Computed values

1. hexagonal graphite (C), -0.5% biaxial strain in the (0001) plane: optB88-vdW softest optical mode frequency at q = 0 (negative if unstable) 49.80 1/cm
2. LaHg2 [P6/mmm], -1% biaxial strain in the (0001) plane: GGA-PBE softest optical mode frequency at q = 0 (negative if unstable) 41.48 1/cm